Simulation summary

r2SCAN+D3(BJ) run on Mo₃Pt₅ (Pbam, orthorhombic) finished: volume = 15.0 Å³ per atom
HSE06 run on La₂NiO₄ (I4/mmm, tetragonal) finished: energy of formation = -2.91 eV per atom